Task: estimate the HSE06 hybrid DFT result for a (10$\bar{1}$)-oriented surface of SbAs$_3$Se$_6$ [P2$_1$/m, no. 11] (Se-terminated, with As, Se and As beneath, from the bulk band edges).
Answer: EA 4.38 eV

Q: What does r2SCAN with HSE06 band edges give for O vacancy in Y2MoO3(SeO3)3 [P-1] (site 2i at 0.04 0.19 0.39, in the growth that favours it most) (remark: further charges may be stable)?
A: The defect formation energy at the valence band maximum (q = +2) is -1.94 eV, the defect formation energy at the valence band maximum (q = +1) is -0.23 eV and the defect formation energy at the valence band maximum (q = 0) is 1.90 eV.

Q: What does HSE06 hybrid DFT give for a random alloy of Ba$_{0.5}$Sr$_{0.5}$MoO$_4$ [I4$_1$/a, no. 88]?
A: The separation between the VBM and the conduction-band edge close to wave vector (0.38, 0.36, 1) is 5.59 eV.

Q: What does r2SCAN+rVV10 give for a (110)-oriented surface of InAgSiSe$_4$ [I$\bar{4}$, no. 82] (terminated by half a plane of Se, with In beneath, from the bulk band edges)?
A: The EA is 3.94 eV.

Q: What does r2SCAN+rVV10 give for a neutral Cu vacancy in C14H8Cu2N6O [C2/c] (Cu-rich)?
A: The formation energy of the unrelaxed defect is 2.92 eV.

Q: What does HSE06 hybrid DFT give for the Ta–Sb complex (TaSn–SbSn) in tetragonal rutile SnO$_2$ (remark: shallow levels aren't counted)?
A: The only stable charge state is 2 e.

Task: estimate the r2SCAN+U result for a (111)-oriented surface of NiMg$_2$O$_3$ [C2/m, no. 12] (MgNiO$_2$-terminated, with Mg$_2$O$_2$ beneath, from the bulk band edges).
Answer: ionization potential 5.42 eV

Task: estimate the r2SCAN meta-GGA result for a (10$\bar{1}$4)-oriented surface of Al$_4$AuCaGe$_2$ [R$\bar{3}$m, no. 166] (Al-terminated, with Al and Ge beneath).
Answer: surface energy 0.88 J m-2

Task: estimate the HSE06 hybrid DFT result for the (100) surface of TaRuAs [F-43m] (ending in half a plane of Ru over TaAs, from the bulk band edges).
Answer: EA 3.15 eV

Q: What does r2SCAN meta-GGA give for a (101)-oriented surface of LuB$_2$C$_2$ [P4/mbm, no. 127] (Lu-terminated, with BC beneath and, on the other side, BC-terminated, with BC beneath)?
A: The averaged surface energy E$_{surf}$ is 1.92 J m-2 and the average tensile surface stress (τ$_{11}$ + τ$_{22}$)/2 is 1.7 N/m.

Task: estimate the r2SCAN with HSE06 band edges result for Ti vacancy in In2Ti2O7 [C2/m] (remark: further charges may be stable).
Answer: unpaired electron count at charge -4 0.00

Q: What does r2SCAN+rVV10 with HSE06 band edges give for substitutional C on the Bi site (CBi) in Bi$_2$CaBa$_2$ [Cmc2$_1$, no. 36] (site 4a: 0 0.18 0.74)?
A: The transition level ε(-/0) measured from the VBM is 0.81 eV and the transition level ε(-/0) measured down from the CBM is 0.55 eV.

Task: estimate the r2SCAN+rVV10 result for a (010)-oriented surface of Mg$_4$Se$_3$S [Pmn2$_1$, no. 31] (Mg$_2$Se$_2$-terminated, with Mg$_2$SeS beneath).
Answer: surface energy 0.62 J m-2

Q: What does HSE06 hybrid DFT give for a (11$\bar{2}$12)-oriented surface of SrNiSe$_2$O$_8$ [R$\bar{3}$, no. 148] (terminated by O (out of SrNiSe$_2$O$_6$), with O, SrNiSe$_2$O$_5$ (out of SrNiSe$_2$O$_6$) and O beneath, from the bulk band edges)?
A: The EA is 3.96 eV.

Q: What does HSE06 hybrid DFT give for substitutional W on the Nb site (WNb) in NbTaLi$_2$O$_6$ [R3, no. 146] (remark: further charges may be stable)?
A: The emission bandwidth at 300 K for hole capture by a center of charge 0 is 0.71 eV.

Q: What does r2SCAN meta-GGA give for a random alloy of Co21Ga0.5Ti1.5B6 [Fm-3m]?
A: The ⟨d$_{NN}$(Co–Ga)⟩ is 2.38 angstrom and the ⟨d$_{NN}$(Co–Ti)⟩ is 2.39 angstrom.